Calculated properties

r²SCAN predicts that Cu2InGaS4 [I-4] has a mean force-constant self-term for Cu of 59 N/m, a mean force-constant self-term for In of 159 N/m, a mean force-constant self-term for Ga of 171 N/m and a mean force-constant self-term for S of 154 N/m.
r²SCAN gives rhombohedral perovskite lanthanum gallate a mean force-constant self-term for La of 183 N/m, a mean force-constant self-term for Ga of 281 N/m and a mean force-constant self-term for O of 174 N/m.
r2SCAN+rVV10 gives ZnHgSe₂ [Cm, #8] a mean force-constant self-term for Hg of 72 N/m, a mean force-constant self-term for Zn of 95 N/m and a mean force-constant self-term for Se of 126 N/m.
r²SCAN gives Ga₄Co₅Mn [P4/mmm, #123] a mean force-constant self-term for Mn of 190 N/m, a mean force-constant self-term for Co of 153 N/m and a mean force-constant self-term for Ga of 162 N/m.
r²SCAN predicts that CuMnTeS [R3m] has a mean force-constant self-term for Cu of 87 N/m, a mean force-constant self-term for Mn of 101 N/m, a mean force-constant self-term for Te of 111 N/m and a mean force-constant self-term for S of 127 N/m.
r²SCAN predicts that SrBa₂F₆ [Immm, #71] has a mean force-constant self-term for Ba of 123 N/m, a mean force-constant self-term for Sr of 112 N/m and a mean force-constant self-term for F of 61 N/m.
r²SCAN gives InLiF₄ [Pbcn, #60] a mean force-constant self-term for Li of 62 N/m, a mean force-constant self-term for In of 333 N/m and a mean force-constant self-term for F of 118 N/m.
r²SCAN gives WLi₄O₅ [P-1, #2] a mean force-constant self-term for Li of 58 N/m, a mean force-constant self-term for W of 722 N/m and a mean force-constant self-term for O of 234 N/m.
r²SCAN predicts that ZrP₂S₆ [P4₂/m, #84] has a mean force-constant self-term for Zr of 171 N/m, a mean force-constant self-term for P of 383 N/m and a mean force-constant self-term for S of 161 N/m.
r²SCAN gives MgTeO4 [P2/c] a mean force-constant self-term for Mg of 159 N/m, a mean force-constant self-term for Te of 747 N/m and a mean force-constant self-term for O of 259 N/m.
r²SCAN gives CuTlPO₄ [C2/c, #15] a mean force-constant self-term for Tl of 39 N/m, a mean force-constant self-term for Cu of 236 N/m, a mean force-constant self-term for P of 936 N/m and a mean force-constant self-term for O of 324 N/m.
r²SCAN predicts that Sr2CaTeO6 [P21/c] has a mean force-constant self-term for Sr of 106 N/m, a mean force-constant self-term for Ca of 177 N/m, a mean force-constant self-term for Te of 762 N/m and a mean force-constant self-term for O of 198 N/m.